According to r2SCAN meta-GGA, Bi2PtRh [P-3m1, no. 164] has a colour CIELAB (L*) of 83, a colour CIELAB (a*) of 2, a colour CIELAB (b*) of 7 and a colour CIELAB (C*) of 8. According to r2SCAN meta-GGA, Al5Au7 [C2/m, no. 12] has a colour CIELAB (L*) of 85, a colour CIELAB (a*) of 0.00, a colour CIELAB (b*) of 1 and a colour CIELAB (C*) of 1.